Simulation summary

compound  space group  theory  remark  E$_{mix}$ (ref. CaGa$_{4}$O$_{7}$ and CaAl$_{4}$O$_{7}$, both C2/c) [meV per atom]
Al2 Ca1 Ga2 O7  #2  SCAN+rVV10  doubtful: it includes the strain energy of another functional's geometry  3.177
Al7 Ca2 Ga1 O14  #1  HSE06 hybrid DFT  doubtful: it includes the strain energy of another functional's geometry  1.042